Calculated properties

Al2 O5 Sn1 [Pnma] was studied in DFT (PBE) (remark: doubtful: it includes the strain energy of another functional's geometry), where its formation energy equals -2.38 eV/atom.